Calculated properties

* ordered Mg0.25Hg0.5Cd0.25Te (space group I-42m, #121), substitutional Pm on the Hg site, in the growth that favours it most: r2SCAN+rVV10 with HSE06 band edges formation energy at the VBM for charge state +1 0.55 eV, formation energy at the VBM for charge state 0 1.65 eV, formation energy at the VBM for charge state -1 3.56 eV
* 4H-SiC, interstitial Li diffusion, +1 charge state: RPA+ on r2SCAN's orbitals (remark: this method missed its lab check) diffusion barrier in the (0 0 1) plane 2.01 eV
* rutile TiO2 (space group P42/mnm), Ga on Ti's site next to Ga on Ti's site: HSE06 hybrid DFT (remark: sensitive to the host's soft mode; Ga_Ti–Ga_Ti can rearrange into a lower defect; shallow levels aren't counted) highest stable charge state 0 e, most negative stable charge state -2 e
* Mg3ZnO4 (space group Cmmm), Mg vacancy, site 2a at 0 0 0: r2SCAN with HSE06 band edges N_unpaired (q = -1) 1, N_unpaired (q = -2) 0.00
* ordered Mg0.5Hg0.25Cd0.25S (space group I-42m, #121), substitutional F on the S site, in the growth that favours it most: r2SCAN with HSE06 band edges (remark: further charges may be stable) formation energy for E_F in the middle of the band gap 1.05 eV
* zinc-blende ZnSe (space group F-43m), (110) surface, ending in ZnSe over ZnSe, from the bulk band edges: HSE06 hybrid DFT VBM depth below vacuum 6.28 eV [experiment: ionisation energy = 6.82 eV ((110) face, photothreshold)]
* ZnPt3O6 (space group Cmmm, #65), missing Pt atom, site 2b at 0.5 0 0, in equilibrium with the phases into which the crystal would decompose: r2SCAN with HSE06 band edges (remark: further charges may be stable) formation energy at the VBM for charge state 0 2.29 eV, formation energy at the VBM for charge state -1 2.34 eV, formation energy at the VBM for charge state -2 2.53 eV
* SrSnO3 (space group Imma, #74), interstitial O: r2SCAN with HSE06 band edges (remark: further charges may be stable; The perfect crystal gains by a distortion that a defect or a carrier set off in another calculation, so it is probably unstable at 0 K, and these numbers are for the undistorted form) ε(+/0) − E_v 1.04 eV, E_c − ε(+/0) 2.43 eV, ε(0/2−) − E_v 2.77 eV, E_c − ε(0/2−) 0.70 eV
* YScSb (space group P4/nmm, #129), (001) surface, Y termination above Sb: r2SCAN meta-GGA displacement of surface yttrium atoms away from the middle of the slab -0.15 Å
* antiperovskite Mn3CuN (space group Pm-3m, #221), (111) surface, a half layer of N termination above Mn3Cu: r2SCAN meta-GGA displacement of surface nitrogen atoms away from the middle of the slab -0.18 Å
* ordered BaTe0.2Se0.8 (space group Immm, #71), (105) surface, Ba5TeSe4 termination above Ba5TeSe4, from the bulk band edges: r2SCAN+rVV10 CBM depth below vacuum 2.43 eV
* Sr4Sn3O10 (space group I4/mmm), (100) surface, ending in Sr4Sn3O10 over Sr4Sn3O10, from the bulk band edges: HSE06 hybrid DFT VBM depth below vacuum 5.67 eV
* AgBi2Se3Cl (space group P21/m), Sn on Bi's site, site 2e at 0.19 0.25 0.93: r2SCAN+rVV10 with HSE06 band edges ε(+/−) − E_v 0.46 eV, E_c − ε(+/−) 0.64 eV
* La6IrO12 (space group R-3, #148), (11-20) surface, La termination above O, from the bulk band edges: HSE06 hybrid DFT VBM depth below vacuum 4.47 eV
* LaBi3Te6 (space group P2_1/m, #11), Te antisite on the Bi site, site 2e at 0.96 0.25 0.7: r2SCAN+rVV10 with HSE06 band edges ε(+/0) − E_v 0.58 eV, E_c − ε(+/0) 0.54 eV, ε(0/−) − E_v 0.61 eV, E_c − ε(0/−) 0.51 eV
* alpha-quartz SiO2 (space group P3_221, #154), As–B defect pair (As(Si)–B(Si)): PBE0 binding energy of the complex (energy released on pairing) for (As(Si)–B(Si))⁺ formed from As(Si)⁺ + B(Si)⁰ 0.23 eV, binding energy of the complex (energy released on pairing) for (As(Si)–B(Si))⁰ formed from As(Si)⁺ + B(Si)⁻ 1.42 eV